{"formula": "interstitial hydrogen near the interface between amorphous HfO2 and the underlying amorphous InGaZn4O7", "case": "5.8 Å into the amorphous InGaZn4O7 from interface 1, bonded to 1 O at charge +1, bonded to 1 In at charge -1", "xc": "TASK", "remark": "one site in one model; shallow levels aren't counted", "stable charge across the gap of amorphous InGaZn4O7 [e]": 1}
{"formula": "substitutional Zn on an Al site near the amorphous Al2O3/amorphous InGaZn4O7 interface", "case": "0.9 Å into the amorphous Al2O3 from interface 1, at a site bonded to 4 O", "xc": "TASK", "remark": "one site in one model; shallow levels aren't counted", "stable charge across the gap of amorphous InGaZn4O7 [e]": -1}